Computed values

Task: estimate the r2SCAN+rVV10 result for RbCuThSe3 (Cmcm).
Answer: E_f -1.54 eV atom⁻¹

Task: estimate the r2SCAN+rVV10 shifted to the HSE06 gap result for thallium indium gallium telluride (Tl2InGaTe4) (I-42m, #121).
Answer: calculated absorption onset energy minus bandgap 0.54 eV, energy at which direct absorption first reaches 10 per micrometre 2.11 eV, α at 589 nm (direct transitions only) 9.8 per μm and ideal solar cell efficiency η (thickness L = 0.5 μm, direct absorption) 17.5 %